Calculated properties

With CCSD(T) with measured sublimation enthalpies, we obtain for the reaction RhCp(CO)2(g) + 11/8 O2(g) → Rh(s) + 3/4 CpH(g) + 5/4 CO2(g) + 2 CO(g) + 1/4 H2O(g) a reaction enthalpy at 298 K of -5.30 eV.